First-principles data

Formula & Case & Functional & Remark & Activation barrier for moving 10 Å from the ground-state site [eV] \\
\hline
Rh atom inserted into amorphous Al3O3N & +1 charge state, average over supercells & HSE06 on r2SCAN geometries & not checked against measurements; a learned potential made the glass & 2.63 \\
Rh atom inserted into amorphous Hf2Si2O5N2 & 0 charge state, average over supercells & r2SCAN & not checked against measurements; a learned potential made the glass & 1.92 \\
Li atom inserted into amorphous HfO2 & +1 charge state, average over supercells & DD-PBE0 on r2SCAN geometries & not checked against measurements; a learned potential made the glass; a lower path may be missing & 1.99 \\
an extra Ti atom in amorphous Al3O3N & charge 0, mean over cells & PBEsol on r2SCAN geometries & not checked against measurements; a learned potential made the glass; charge or spin leaves the guest in some cells & 2.84 \\